Simulation summary

SnPtS2Se2 in C2/m, sheet, 2 layers | PBE+D3(BJ) | energy of cleavage 0.37 J m-2
O2-LiCoO2 in P63mc, (11-20) surface, 4.2 Å film | PBE+U | ionization potential 4.62 eV
Al6 As5 P1(010) slab in Cm, t_film = 18.1 Å | PBE+D3 (remark: doubtful: it includes the strain energy of another functional's geometry) | surface energy γ 0.91 J m-2
Ge1 N2 O1 Si1 in P2₁ | HSE06@PBE | theoretical direct gap Eg,dir 5.400 eV
Ni1 Pd1(101̄0) slab in R3̄m, t_film = 6.1 Å | PBEsol | surface energy γ 2.03 J m-2
Bi1 Sb1 Se1 Te2, neutral Te vacancy (next to 2 Bi and 1 Sb) in a sheet, 20-atom cell, chemical potentials of the pure elements | SevenNet-0 (machine-learned potential) | defect formation enthalpy ΔHf 0.99 eV
Ga1 Mg1 O4 Sc1 in Imma, neutral Ga vacancy, calculated in a cell of 28 atoms | vdW-DF2 | M_tot per cell 3 Bohr magnetons | maximum atom-resolved spin moment 0.491 Bohr magnetons
ordered Hf₀.₅Ti₀.₅Si₂ in F222, neutral Hf vacancy, calculated in a cell of 36 atoms | r²SCAN | DOS within ~0.4 eV of EF 0.371 states/eV per atom
S5 Se1 Zn6 in P3m1, As-for-S substitution (site 4 of 5), substitution level 1/15 | PBEsol | energy of substitution 2.57 eV
tantalum disulfide (TaS₂) in R3̄m | WC | DOS at EF 0.472 states/eV per atom | mean Fermi speed 6.242 10⁵ m/s
Pb4SSe3 in P4/mmm, (110) surface, 6.0 Å film | PBE | ionization potential 4.35 eV
Na6 Sn2 Zn1(010) slab in C2/m, t_film = 8.1 Å | PBEsol | DOS within ~0.2 eV of EF 0.397 states/eV per atom
CrB-type calcium monosilicide(001) slab, t_film = 13.5 Å | r²SCAN | DOS within ~0.2 eV of EF 0.187 states/eV per atom
Bi1 Sb1 Te3 in C2/m | PBE+D3(BJ) | lattice parameter a 20.16 angstrom | b lattice parameter 4.320 angstrom | c-axis length 7.495 angstrom | ρ 7.314 g/cm3 | mean nearest-neighbor separation 3.043 angstrom | conventional unit-cell parameter β 97.04 °
Pd1 Se1 Te1 in P3m1, Cl-for-Se substitution, substitution level 1/9 | rSCAN | DOS within ~0.4 eV of EF 0.407 states/eV per atom
quicklime (CaO), (110) surface plane, t_film = 6.8 Å | PBE+D3(BJ) | CBM depth below vacuum 1.47 eV [measured: CaO (Fm-3m): electron affinity 1 eV]
Ge4 Pb1 Si2 Sn1 in Pm | PET-MAD-S 1.6 (machine-learned potential) | modulus of rigidity (Hill average) 30.44 GPa | isotropic Young's modulus in the Voigt–Reuss–Hill (VRH) scheme 77.62 GPa | highest Γ-point phonon frequency of the simulation cell 378.6 cm^-1 | E_mix (ref. SnSi₃Ge₄ and SnPb₃Ge₄, both Amm2) 46.83 meV per atom | ν_VRH 0.275 | longitudinal sound speed in the polycrystalline material 4.250 km/s
S5 Ta2 in C2/m | LDA | DOS within ~0.4 eV of EF 0.287 states/eV per atom
K2ClBr in R-3m, Se substituting for Cl, 1 in 7 | r²SCAN | M_tot per cell 0.998 Bohr magnetons | maximum atom-resolved spin moment 0.512 Bohr magnetons
As2 Ba1 Co2(101) slab in I4/mmm, t_film = 11.1 Å | PBEsol | mean nearest-neighbor separation 2.452 angstrom | slab thickness d between the centres of the outermost atoms 10.00 angstrom | closest atom–atom distance 2.214 angstrom
Al3 Nb1 Ti2 in P3̄m1, In-for-Al substitution (11-fold site), substitution level 1/18 | PBEsol | energy of substitution 0.52 eV
Al3 O6 Sc1 in R3 | r²SCAN | theoretical electronic band gap 5.78 eV
Au1 Cu3 Sn4 in C2/m | PET-OMat-S (machine-learned potential) | average volume per atom 20.6 Å^3/atom
omega-Zr in P6/mmm, Ti substituting for Zr (11-fold site), 2.78% Ti | LDA | DOS within ~0.4 eV of EF 1.052 states/eV per atom